Computed values

Compound, Symmetry, Theory, Result
Zn₄NiO₅, No. 160, r2SCAN+U, mean atomic volume 11.4 Å3/atom
ZnVO3, C2/c, spin-polarised G0W0@HSE06, separation between the conduction band edge and the lowest unoccupied d level in G₀W₀ starting from HSE06 0.00 eV